## (1 0 0) monoclinic ordered Sc0.8In0.2N surface (C2/m, No. 12), 18.4 Å film
r²SCAN+D3(BJ) results
ionization potential: 3.28 eV

## (1 0 0) monoclinic aluminum niobate surface, 11.6 Å film
HSE06@PBE results
ionization potential: 8.95 eV

## (0001) hexagonal yttrium oxide surface (P-3m1, No. 164), 11.6 Å film
PBEsol results
ionization potential: 6.39 eV

## Cd3F2Br4 (I4/mmm), (100) surface, 15.8 Å film
PBEsol results
ionization potential: 7.05 eV

## (11-20) rhombohedral ordered ZnSe0.4Te0.6 surface (R3m, No. 160), 6.4 Å film
PBE results
ionization potential: 5.41 eV

## skippenite (Bi2Se2Te) (R-3m), sheet, 2 layers
LDA results
ionization potential: 5.60 eV

## (11-20) wurtzite aluminum phosphide surface (P63mc, No. 186), 7.8 Å film
PBEsol+D3(BJ) results
ionization potential: 5.88 eV

## (11-20) trigonal Si2CGe surface (P3m1, No. 156), 3.5 Å film
r2SCAN results
ionization potential: 4.73 eV

## (10-10) wurtzite indium nitride surface (P63mc, No. 186), 9.2 Å film
r²SCAN+D3(BJ)-ATM results
ionization potential: 5.21 eV

## (11-20) trigonal ordered CdSe0.5Te0.5 surface (P3m1, No. 156), 4.5 Å film
PBEsol results
ionization potential: 5.72 eV

## PbSn2SSe2 (P-3m1), (10-10) surface, 3.6 Å film
PBEsol results
ionization potential: 4.53 eV

## Sn3SSe5, neutral V_Se (site 2 of 5) in a sheet, 27-atom cell
HSEsol results
remark: doubtful
ionization potential: 4.95 eV